{"compound": "GaMn₃C", "space_group": "Pm3̄m, no. 221", "method": "DFT (r2SCAN)", "density [g/cm³]": 6.50, "energy above competing phases [meV/atom]": -8, "cohesive energy [eV/atom]": 4.19, "states at Fermi level [per eV per atom]": 0.46}